Compound & Space group & Method & Calculated band gap [eV] \\
\hline
RbK3I4 & Cmmm & evGW@r2SCAN & 6.98 \\